First-principles data

Within DFT-PBE, GeHf2O8Ti [P-4m2] (remark: doubtful: it includes the strain energy of another functional's geometry) is found to have a formation energy of -2.72 eV/atom.
O5SbV2 [I41/amd] was studied in DFT-r2SCAN, where its largest spin moment on one atom equals 1.950 μB.
Within DFT-PBEsol, MgCd2BeS4 [P3m1] is found to have a volume of 21.6 Å³/atom.
Within DFT-PBEsol, AgCuSn [I4/mmm] is found to have a volume of 17.5 Å³/atom.
fluorite-type F2Mg was studied in AM05, where its theoretical smallest direct gap equals 6.892 eV. As measured, F2Mg (P42/mnm) has an optical gap of 11.8 eV (single crystal, approximate one-photon absorption edge).
Within DFT-PBE, a sheet of NbS2Se2Ta is found to have a work function of 5.00 eV.
As2CsF12Tl [P-1] was studied in DFT-PBE (remark: doubtful), where its hole mass (harmonic mean over directions) equals 7.944 m_e.
CdO2Zn [R3m] was studied in r2SCAN+rVV10, where its volume equals 13.9 Å³/atom.
Within DFT-PBE, Co2RuSi4Ti [R-3m] (in the RuCo2NiSi4 lattice) is found to have a mean distance to the nearest neighbour of 2.377 Å and a mean distance from the Ti site to its 8 nearest neighbours of 2.483 Å.
AlN2Sc [P-6m2] (sheared by +1.5% between the [1-100] and [0001] axes) was studied in MACE-MPA-0 (machine-learned potential), where its energy relative to the unstrained cell equals 1.195 meV/atom and its shear stress equals 2.183 GPa.
spinel CuS4V2 (under 3 GPa pressure) was studied in PET-OMat-S (machine-learned potential), where its volume equals 16.6 Å³/atom.
Within DFT-PBEsol, AlGe2TaO6 [Fm-3m] (at 7.5 GPa) is found to have a volume of 10.8 Å³/atom.
WHfSSe3 [P3m1] (on the lattice of WMoSSe3) was studied in rev-vdW-DF2, where its theoretical band gap equals 0.00 eV.
SnGeSe2 [Pm] was studied in DFT-PBEsol, where its density equals 5.895 g/cm³, its mean distance to the nearest neighbour equals 2.723 Å, its lattice constant a equals 4.177 Å, its lattice constant b equals 4.036 Å, its lattice constant c equals 5.836 Å and its β of the conventional cell equals 90.48 °.
Within DFT-PBEsol, SiGe [P63/mmc] is found to have a density of states within about 0.2 eV of the Fermi level of 0.366 states/eV per atom, a shear modulus (Hill average) of 28.65 GPa, a Young's modulus (Hill average) of 77.04 GPa and an energy relative to the Cm structure of 257.1 meV/atom.
Within HSEsol, InAl2P2As [P3m1] (+1.12% shear strain between [1-100] and [11-20]) is found to have a theoretical smallest direct gap of 1.615 eV.